First-principles data

formula  symmetry  case  functional  remark  share of the mode's kinetic energy (on an O 1.39 Å from the defect's C)  share of the mode's kinetic energy (on a nearby Si, the higher in share of 2 such)  share of the mode's kinetic energy (on an O 1.38 Å from the defect's C)  share of the mode's kinetic energy (on the defect's C)  share of the mode's kinetic energy (on a nearby Si, the lower in share of 2 such)  share of the mode's kinetic energy (on an O 1.32 Å from the defect's C)
alpha-quartz SiO2  P3221  potassium–carbon complex (K_i–C_Si), charge 0, C1 symmetry, local vibrational mode: the 3rd highest of 3, in a phonon gap  r2SCAN  may lie within the host's longitudinal optical band  0.31  0.25  0.14  0.14  0.06  0.03